At the DFT-r2SCAN level, interstitial Ag in rutile MgF2 (P42/mnm) (remark: the guest may have taken a host atom's site) shows a shortest Ag–F separation, defect charge +2 of 2.00 Å, a shortest Ag–F separation, defect charge +1 of 2.16 Å and a shortest Ag–Mg separation, defect charge -1 of 2.44 Å.